When the Cr–Kr pair (neutral atoms, isolated) (lowest electronic state found, spin-unrestricted) is calculated with scalar-relativistic Hartree-Fock (remark: unlike r2SCAN's), the twice the total spin projection (2S_z) at 0.35 Å is 2, the twice the total spin projection (2S_z) at 1 Å is 4 and the twice the total spin projection (2S_z) at 1.6 Å is 6. We ran scalar-relativistic r²SCAN on the Ru–Cs pair (neutral atoms, isolated) (lowest electronic state found, spin-unrestricted) and found that its twice the total spin projection (2S_z) at 2.4 Å is 3.